Relaxed structures from a DFT study of these cases, among others:
- an antiparallel bilayer of GaSe-type AlSe on GaSe in AbbA BaaB stacking; sites lettered from the bottom, anions in capitals, strained to a common lattice
- an antiparallel bilayer of GaSe-type AlSe on GaSe in AbbA CbbC stacking; sites lettered from the bottom, anions in capitals, strained to a common lattice
- an antiparallel bilayer of GaSe-type AlSe on GaSe midway between AbbA BaaB and AbbA CbbC stacking; sites lettered from the bottom, anions in capitals, strained to a common lattice
- an antiparallel bilayer of GaSe-type AlSe on GaSe in AbbA AccA stacking; sites lettered from the bottom, anions in capitals, strained to a common lattice
- an antiparallel bilayer of GaSe-type AlSe on GaSe sliding from AbbA BaaB to AbbA CbbC stacking; sites lettered from the bottom, anions in capitals, strained to a common lattice
- an antiparallel bilayer of GaSe-type AlSe on GaSe with its upper layer shifted 1/6 of the cell's long diagonal from AbbA AccA stacking; sites lettered from the bottom, anions in capitals, strained to a common lattice
- an antiparallel bilayer of GaSe-type AlSe on GaSe with its upper layer shifted 5/12 of the cell's long diagonal from AbbA AccA stacking; sites lettered from the bottom, anions in capitals, strained to a common lattice
- an antiparallel bilayer of GaSe-type AlSe on GaSe with its upper layer shifted 7/12 of the cell's long diagonal from AbbA AccA stacking; sites lettered from the bottom, anions in capitals, strained to a common lattice

They can include metastable forms, forms that only their symmetry keeps from distorting, and reference structures, such as a clean host or a free molecule. Many lattices were held, and may come from another functional.

A free-standing sheet (2 Al, 2 Ga and 4 Se atoms), relaxed in r2SCAN+rVV10:
8
Lattice="3.2442 -1.873 0 3.2442 1.873 0 0 0 27" pbc="T T F"
Se 0 0 6.703
Ga 2.163 0 7.867
Ga 2.163 0 10.3
Se 0 0 11.466
Se 0 0 15.431
Al 4.326 0 16.576
Al 4.326 0 19.152
Se 0 0 20.296

A free-standing sheet (2 Al, 2 Ga and 4 Se atoms), relaxed in r2SCAN+rVV10 with the layers' lateral shift held:
8
Lattice="3.2442 -1.873 0 3.2442 1.873 0 0 0 27" pbc="T T F"
Se 0.009 0 6.839
Ga 2.172 0 8.004
Ga 2.156 0 10.436
Se 6.477 0 11.602
Se 1.096 0 15.296
Al 5.418 0 16.44
Al 5.395 0 19.016
Se 1.069 0 20.16

A free-standing sheet (2 Al, 2 Ga and 4 Se atoms), relaxed in r2SCAN+rVV10:
8
Lattice="3.2442 -1.873 0 3.2442 1.873 0 0 0 27" pbc="T T F"
Se 0 0 7.007
Ga 2.163 0 8.172
Ga 2.163 0 10.604
Se 0 0 11.769
Se 2.163 0 15.128
Al 0 0 16.272
Al 0 0 18.848
Se 2.163 0 19.992

A free-standing sheet (2 Al, 2 Ga and 4 Se atoms), relaxed in r2SCAN+rVV10 with the layers' lateral shift held:
8
Lattice="3.2442 -1.873 0 3.2442 1.873 0 0 0 27" pbc="T T F"
Se 6.484 0 6.982
Ga 2.159 0 8.147
Ga 2.167 0 10.579
Se 0.004 0 11.745
Se 2.697 0 15.152
Al 0.535 0 16.297
Al 0.547 0 18.873
Se 2.71 0 20.017

A free-standing sheet (2 Al, 2 Ga and 4 Se atoms), relaxed in r2SCAN+rVV10 with the layers' lateral shift held:
8
Lattice="3.2442 -1.873 0 3.2442 1.873 0 0 0 27" pbc="T T F"
Se 6.487 0 6.956
Ga 2.162 0 8.121
Ga 2.165 0 10.553
Se 0 0 11.719
Se 3.243 0 15.178
Al 1.08 0 16.322
Al 1.083 0 18.899
Se 3.246 0 20.043

A free-standing sheet (2 Al, 2 Ga and 4 Se atoms), relaxed in r2SCAN+rVV10 with the layers' lateral shift held:
8
Lattice="3.2442 -1.873 0 3.2442 1.873 0 0 0 27" pbc="T T F"
Se 0.002 0 6.985
Ga 2.165 0 8.15
Ga 2.162 0 10.583
Se 6.485 0 11.747
Se 3.79 0 15.149
Al 1.625 0 16.294
Al 1.619 0 18.87
Se 3.781 0 20.014

A free-standing sheet (2 Al, 2 Ga and 4 Se atoms), relaxed in r2SCAN+rVV10:
8
Lattice="3.2442 -1.873 0 3.2442 1.873 0 0 0 27" pbc="T T F"
Se 0 0 7.017
Ga 2.163 0 8.182
Ga 2.163 0 10.615
Se 0 0 11.779
Se 4.326 0 15.117
Al 2.163 0 16.261
Al 2.163 0 18.838
Se 4.326 0 19.982

A free-standing sheet (2 Al, 2 Ga and 4 Se atoms), relaxed in r2SCAN+rVV10 with the layers' lateral shift held:
8
Lattice="3.2442 -1.873 0 3.2442 1.873 0 0 0 27" pbc="T T F"
Se 6.481 0 6.838
Ga 2.156 0 8.003
Ga 2.168 0 10.435
Se 0.01 0 11.601
Se 5.394 0 15.297
Al 3.235 0 16.441
Al 3.255 0 19.017
Se 5.419 0 20.161

A free-standing sheet (2 Al, 2 Ga and 4 Se atoms), relaxed in rev-vdW-DF2:
8
Lattice="3.2637 -1.8843 0 3.2637 1.8843 0 0 0 27" pbc="T T F"
Se 0 0 6.698
Ga 2.176 0 7.887
Ga 2.176 0 10.338
Se 0 0 11.529
Se 0 0 15.391
Al 4.352 0 16.557
Al 4.352 0 19.136
Se 0 0 20.3

A free-standing sheet (2 Al, 2 Ga and 4 Se atoms), relaxed in rev-vdW-DF2 with the layers' lateral shift held:
8
Lattice="3.2637 -1.8843 0 3.2637 1.8843 0 0 0 27" pbc="T T F"
Se 0.012 0 6.825
Ga 2.188 0 8.014
Ga 2.166 0 10.464
Se 6.513 0 11.655
Se 1.103 0 15.264
Al 5.451 0 16.431
Al 5.426 0 19.009
Se 1.074 0 20.174

A free-standing sheet (2 Al, 2 Ga and 4 Se atoms), relaxed in rev-vdW-DF2:
8
Lattice="3.2637 -1.8843 0 3.2637 1.8843 0 0 0 27" pbc="T T F"
Se 0 0 6.994
Ga 2.176 0 8.183
Ga 2.176 0 10.634
Se 0 0 11.825
Se 2.176 0 15.095
Al 0 0 16.261
Al 0 0 18.84
Se 2.176 0 20.005

A free-standing sheet (2 Al, 2 Ga and 4 Se atoms), relaxed in rev-vdW-DF2 with the layers' lateral shift held:
8
Lattice="3.2637 -1.8843 0 3.2637 1.8843 0 0 0 27" pbc="T T F"
Se 6.522 0 6.964
Ga 2.17 0 8.153
Ga 2.182 0 10.603
Se 0.006 0 11.794
Se 2.713 0 15.125
Al 0.538 0 16.291
Al 0.55 0 18.87
Se 2.726 0 20.035

A free-standing sheet (2 Al, 2 Ga and 4 Se atoms), relaxed in rev-vdW-DF2 with the layers' lateral shift held:
8
Lattice="3.2637 -1.8843 0 3.2637 1.8843 0 0 0 27" pbc="T T F"
Se 6.526 0 6.947
Ga 2.174 0 8.136
Ga 2.179 0 10.586
Se 0 0 11.777
Se 3.263 0 15.142
Al 1.086 0 16.309
Al 1.089 0 18.887
Se 3.265 0 20.052

A free-standing sheet (2 Al, 2 Ga and 4 Se atoms), relaxed in rev-vdW-DF2 with the layers' lateral shift held:
8
Lattice="3.2637 -1.8843 0 3.2637 1.8843 0 0 0 27" pbc="T T F"
Se 0.004 0 6.981
Ga 2.18 0 8.17
Ga 2.174 0 10.621
Se 6.521 0 11.811
Se 3.814 0 15.108
Al 1.635 0 16.274
Al 1.627 0 18.853
Se 3.803 0 20.018

A free-standing sheet (2 Al, 2 Ga and 4 Se atoms), relaxed in rev-vdW-DF2:
8
Lattice="3.2637 -1.8843 0 3.2637 1.8843 0 0 0 27" pbc="T T F"
Se 0 0 7.018
Ga 2.176 0 8.206
Ga 2.176 0 10.657
Se 0 0 11.847
Se 4.352 0 15.072
Al 2.176 0 16.238
Al 2.176 0 18.817
Se 4.352 0 19.982

A free-standing sheet (2 Al, 2 Ga and 4 Se atoms), relaxed in rev-vdW-DF2 with the layers' lateral shift held:
8
Lattice="3.2637 -1.8843 0 3.2637 1.8843 0 0 0 27" pbc="T T F"
Se 6.516 0 6.826
Ga 2.165 0 8.015
Ga 2.185 0 10.466
Se 0.014 0 11.657
Se 5.425 0 15.263
Al 3.253 0 16.429
Al 3.276 0 19.008
Se 5.453 0 20.172

A free-standing sheet (2 Al, 2 Ga and 4 Se atoms), relaxed in optB86b-vdW:
8
Lattice="3.2574 -1.8807 0 3.2574 1.8807 0 0 0 27" pbc="T T F"
Se 0 0 6.699
Ga 2.172 0 7.889
Ga 2.172 0 10.335
Se 0 0 11.528
Se 0 0 15.383
Al 4.343 0 16.554
Al 4.343 0 19.131
Se 0 0 20.3

A free-standing sheet (2 Al, 2 Ga and 4 Se atoms), relaxed in optB86b-vdW with the layers' lateral shift held:
8
Lattice="3.2574 -1.8807 0 3.2574 1.8807 0 0 0 27" pbc="T T F"
Se 0.013 0 6.825
Ga 2.184 0 8.016
Ga 2.161 0 10.462
Se 6.5 0 11.655
Se 1.103 0 15.256
Al 5.442 0 16.427
Al 5.414 0 19.005
Se 1.071 0 20.174

A free-standing sheet (2 Al, 2 Ga and 4 Se atoms), relaxed in optB86b-vdW:
8
Lattice="3.2574 -1.8807 0 3.2574 1.8807 0 0 0 27" pbc="T T F"
Se 0 0 6.989
Ga 2.172 0 8.179
Ga 2.172 0 10.625
Se 0 0 11.818
Se 2.172 0 15.093
Al 0 0 16.263
Al 0 0 18.841
Se 2.172 0 20.01

A free-standing sheet (2 Al, 2 Ga and 4 Se atoms), relaxed in optB86b-vdW with the layers' lateral shift held:
8
Lattice="3.2574 -1.8807 0 3.2574 1.8807 0 0 0 27" pbc="T T F"
Se 6.509 0 6.96
Ga 2.166 0 8.151
Ga 2.177 0 10.597
Se 0.006 0 11.79
Se 2.708 0 15.121
Al 0.537 0 16.291
Al 0.549 0 18.87
Se 2.721 0 20.039

A free-standing sheet (2 Al, 2 Ga and 4 Se atoms), relaxed in optB86b-vdW with the layers' lateral shift held:
8
Lattice="3.2574 -1.8807 0 3.2574 1.8807 0 0 0 27" pbc="T T F"
Se 6.513 0 6.943
Ga 2.17 0 8.134
Ga 2.174 0 10.58
Se 0 0 11.773
Se 3.257 0 15.138
Al 1.084 0 16.308
Al 1.087 0 18.887
Se 3.259 0 20.056

A free-standing sheet (2 Al, 2 Ga and 4 Se atoms), relaxed in optB86b-vdW with the layers' lateral shift held:
8
Lattice="3.2574 -1.8807 0 3.2574 1.8807 0 0 0 27" pbc="T T F"
Se 0.004 0 6.975
Ga 2.176 0 8.166
Ga 2.169 0 10.612
Se 6.509 0 11.804
Se 3.807 0 15.106
Al 1.632 0 16.276
Al 1.624 0 18.855
Se 3.795 0 20.024

A free-standing sheet (2 Al, 2 Ga and 4 Se atoms), relaxed in optB86b-vdW:
8
Lattice="3.2574 -1.8807 0 3.2574 1.8807 0 0 0 27" pbc="T T F"
Se 0 0 7.011
Ga 2.172 0 8.202
Ga 2.172 0 10.648
Se 0 0 11.84
Se 4.343 0 15.07
Al 2.172 0 16.24
Al 2.172 0 18.819
Se 4.343 0 19.988

A free-standing sheet (2 Al, 2 Ga and 4 Se atoms), relaxed in optB86b-vdW with the layers' lateral shift held:
8
Lattice="3.2574 -1.8807 0 3.2574 1.8807 0 0 0 27" pbc="T T F"
Se 6.503 0 6.825
Ga 2.16 0 8.016
Ga 2.181 0 10.462
Se 0.014 0 11.655
Se 5.413 0 15.256
Al 3.246 0 16.427
Al 3.271 0 19.005
Se 5.443 0 20.174

A free-standing sheet (2 Al, 2 Ga and 4 Se atoms), relaxed in LDA:
8
Lattice="3.2052 -1.8505 0 3.2052 1.8505 0 0 0 27" pbc="T T F"
Se 0 0 6.769
Ga 2.137 0 7.938
Ga 2.137 0 10.342
Se 0 0 11.514
Se 0 0 15.34
Al 4.274 0 16.506
Al 4.274 0 19.067
Se 0 0 20.231

A free-standing sheet (2 Al, 2 Ga and 4 Se atoms), relaxed in LDA with the layers' lateral shift held:
8
Lattice="3.2052 -1.8505 0 3.2052 1.8505 0 0 0 27" pbc="T T F"
Se 0.007 0 6.902
Ga 2.144 0 8.071
Ga 2.131 0 10.475
Se 6.402 0 11.647
Se 1.08 0 15.206
Al 5.351 0 16.373
Al 5.332 0 18.933
Se 1.058 0 20.098

A free-standing sheet (2 Al, 2 Ga and 4 Se atoms), relaxed in LDA:
8
Lattice="3.2052 -1.8505 0 3.2052 1.8505 0 0 0 27" pbc="T T F"
Se 0 0 7.093
Ga 2.137 0 8.263
Ga 2.137 0 10.667
Se 0 0 11.84
Se 2.137 0 15.014
Al 0 0 16.181
Al 0 0 18.742
Se 2.137 0 19.906

A free-standing sheet (2 Al, 2 Ga and 4 Se atoms), relaxed in LDA with the layers' lateral shift held:
8
Lattice="3.2052 -1.8505 0 3.2052 1.8505 0 0 0 27" pbc="T T F"
Se 6.405 0 7.065
Ga 2.132 0 8.235
Ga 2.142 0 10.639
Se 0.005 0 11.811
Se 2.664 0 15.042
Al 0.528 0 16.209
Al 0.541 0 18.77
Se 2.678 0 19.934

A free-standing sheet (2 Al, 2 Ga and 4 Se atoms), relaxed in LDA with the layers' lateral shift held:
8
Lattice="3.2052 -1.8505 0 3.2052 1.8505 0 0 0 27" pbc="T T F"
Se 6.409 0 7.042
Ga 2.135 0 8.212
Ga 2.14 0 10.616
Se 0.001 0 11.788
Se 3.204 0 15.065
Al 1.066 0 16.232
Al 1.071 0 18.793
Se 3.207 0 19.957

A free-standing sheet (2 Al, 2 Ga and 4 Se atoms), relaxed in LDA with the layers' lateral shift held:
8
Lattice="3.2052 -1.8505 0 3.2052 1.8505 0 0 0 27" pbc="T T F"
Se 0.003 0 7.077
Ga 2.139 0 8.247
Ga 2.135 0 10.651
Se 6.407 0 11.823
Se 3.744 0 15.03
Al 1.606 0 16.197
Al 1.599 0 18.758
Se 3.735 0 19.923

A free-standing sheet (2 Al, 2 Ga and 4 Se atoms), relaxed in LDA:
8
Lattice="3.2052 -1.8505 0 3.2052 1.8505 0 0 0 27" pbc="T T F"
Se 0 0 7.119
Ga 2.137 0 8.289
Ga 2.137 0 10.693
Se 0 0 11.865
Se 4.274 0 14.988
Al 2.137 0 16.155
Al 2.137 0 18.716
Se 4.274 0 19.881

A free-standing sheet (2 Al, 2 Ga and 4 Se atoms), relaxed in LDA with the layers' lateral shift held:
8
Lattice="3.2052 -1.8505 0 3.2052 1.8505 0 0 0 27" pbc="T T F"
Se 6.405 0 6.897
Ga 2.131 0 8.067
Ga 2.141 0 10.471
Se 0.007 0 11.643
Se 5.332 0 15.211
Al 3.198 0 16.377
Al 3.214 0 18.938
Se 5.351 0 20.102

A free-standing sheet (2 Al, 2 Ga and 4 Se atoms), relaxed in r2SCAN+rVV10 with the layers' lateral shift held:
8
Lattice="3.2442 -1.873 0 3.2442 1.873 0 0 0 27" pbc="T T F"
Se 3.243 1.864 6.908
Ga 2.161 -0.009 8.073
Ga 2.165 0.007 10.506
Se 3.245 -1.862 11.671
Se 3.243 0.453 15.227
Al 1.08 0.458 16.371
Al 1.083 0.481 18.948
Se 3.246 0.481 20.092
